Calculated properties

Calculations on an intermediate minimum on the potential energy surface for the gas-phase ligand exchange BBr3 + AlCl3 → BBr2Cl + AlBrCl2 (singlet, with both the old and the new bonds) with ωB97X-D3(BJ) yield an entropy difference ΔS vs. free reactants (298 K, 1 bar) of -156.9 J/(mol K) and a Hirshfeld charge of the first reactant fragment of -0.04 e.

Calculations on the reactant complex of the gas-phase abstraction Ru(C2H5)Cp(CO)2 + NH2 → Ru(CH3CH)Cp(CO)2 + NH3 (doublet) with ωB97X-D3(BJ) yield an entropy difference ΔS vs. free reactants (298 K, 1 bar) of -112.0 J/(mol K), a Hirshfeld charge of the first reactant fragment of -0.01 e and an excess of spin-up over spin-down electrons on the first reactant's atoms of 0.03.